Calculated properties

Formula; Case; Theory; Remark; Mean ICOHP of the intact Si–Si back bonds before modification, for surface Si bonded to 1 H of the added atoms [eV]; Mean ICOHP of the intact Si–Si back bonds after modification, for surface Si bonded to 1 added H [eV]
H-saturated Si(111) (one H bonded to each top Si atom) after 5.2 HF per nm² have been adsorbed; simulation cell with a 1.15 nm² cross-section parallel to the surface; r2SCAN+rVV10; "a rebuilt layer, which a real surface needn't reach; from a provisional projection"; -5.54; -5.60